DFT results

In₂GaAlSb₄ [Cm] / GGA-PBE / lowest optical phonon at the zone centre (negative if imaginary): 34.53 cm⁻¹